First-principles data

zinc-blende Si0.5Ge0.5 [F-43m], iridium-for-silicon substitution (Ir_Si), an ordered alloy, charge 0, spin 1/2, about C3v symmetry, nucleus: Ge with 4 Si at 2.40 Å, 5.99 Å from the atom with the most spin, mean of 3 alike / PBEsol on HSE06 geometries (remark: the isotropic part lacks core polarization) / isotropic ⁷³Ge hyperfine constant -9.65 MHz / uniaxial part (A∥ − A_iso)/2 of the Ge-73 hyperfine tensor -1.05 MHz
tetragonal GeO2, palladium-for-germanium substitution (Pd_Ge), charge -1, spin 1/2, about C2h symmetry, nucleus: Ge with 6 O at 1.80 to 1.92 Å, 3.47 Å from the atom with the most spin, mean of 4 alike / PBEsol on HSE06 geometries (remark: the isotropic part lacks core polarization) / isotropic ⁷³Ge hyperfine constant -14.4 MHz / uniaxial part (A∥ − A_iso)/2 of the Ge-73 hyperfine tensor -0.44 MHz
Ge-I, copper at a substitutional site (Cu_Ge), at the measured lattice, charge -2, spin 1/2, about Cs symmetry, nucleus: Ge with 4 Ge at 2.44 to 2.46 Å, 6.0 Å from the atom with the most spin / PBEsol on HSE06 geometries (remark: probably depends on the cell's size; sensitive to the k-mesh; the isotropic part lacks core polarization) / isotropic ⁷³Ge hyperfine constant -4.80 MHz / uniaxial part (A∥ − A_iso)/2 of the Ge-73 hyperfine tensor -0.99 MHz